According to HSE06, ordered Ga0.6Al0.4P0.4As0.6 (C2, no. 5) has a calculated largest eigenvalue gap in the neighborhood of the Fermi level of 2.107 eV and a calculated energy of the lowest unoccupied state relative to the highest occupied state of 2.107 eV.
According to HSE06, neutral strontium on the iodine site in SrKBrI2 (Cmcm, no. 63) (30-atom cell) has a calculated largest eigenvalue gap in the neighborhood of the Fermi level of 2.832 eV, a net spin magnetisation per cell of 1 Bohr magnetons and a largest local spin magnetic moment μ_spin of 0.112 Bohr magnetons.